Computed values

* CaGa2S4 (Fddd): r²SCAN highest polar longitudinal frequency 408 cm-1
* KAsF6 (R-3), conduction-band electrons: HSE06 + SOC Seebeck coefficient at 300 K (doping 1e+18 per cm³) -468 μV/K, Seebeck coefficient at 300 K (doping 1e+19 per cm³) -274 μV/K, Seebeck coefficient at 300 K (doping 1e+20 per cm³) -106 μV/K, Seebeck coefficient at 300 K (doping 1e+21 per cm³) -26 μV/K